Computed values

When delafossite palladium cobaltate is calculated with r²SCAN+D4, the enthalpy of formation is -1.10 eV per atom.
When chromium germanium carbide MAX phase is calculated with PBE+D3, the spin contribution to the Cr magnetic moment is 0.65 μB.